DFT (r2SCAN) predicts that orthorhombic Ni2RuSe6 in Pca2_1 has a net spin moment of 0.0 μB/atom.
r²SCAN+U gives tetragonal K2CuMnF6 in P4/m (remark: the magnetic order is undecided) a net spin moment of 0.4 μB/atom.
DFT (PBE) predicts that tetragonal LaU2Se4 in I-42d has a ρ_calc of 8.98 g/cm3, an energy relative to competing phases of 58 meV atom⁻¹, an E_coh of 5.27 eV/atom and a density of states at the Fermi level of 1.44 per eV per atom.
DFT (r2SCAN) gives rhombohedral Be11C4N2 in R-3m a calculated smallest valence-to-conduction band separation at the same k-point of 2.27 eV.
hybrid DFT (HSE06) predicts that tetragonal potassium monoferrite (KFeO2) in I-42d has a net spin moment of 0.0 μB/atom.
r²SCAN+U gives orthorhombic iron monouranate (FeUO4) in Pna2_1 (remark: the magnetic order is undecided) a net spin moment of 0.0 μB/atom.
r²SCAN+rVV10 predicts that tetragonal holmium oxide bromide (HoOBr) in P4/nmm has a bulk modulus B0 of 43 GPa.
DFT (r2SCAN) gives monoclinic lithium nitridoferrate(III) (Li3FeN2) in Cm a calculated smallest valence-to-conduction band separation at the same k-point of 1.44 eV.